DFT results

transition-state theory on ωB97M-V//r2SCAN+rVV10 predicts that the reaction MoOCl3* + H2 → MoHOCl2* + HCl on amorphous Al2O3 with 7.2 OH per nm², carrying the product of O-H* + MoOCl4 → O-MoOCl3* + HCl (1.11 nm² cell, gas at 10 Pa) (remark: not checked against measurements; one patch of a glass that a learned potential made; the slab has a lower form) has a log10 of the net rate per site in s⁻¹, ignoring competing reactions (150 °C) of -9.9, a log10 of the net rate per site in s⁻¹, ignoring competing reactions (250 °C) of -7.6, a log10 of the net rate per site in s⁻¹, ignoring competing reactions (350 °C) of -5.9 and a log10 of the net rate per site in s⁻¹, ignoring competing reactions (450 °C) of -4.8.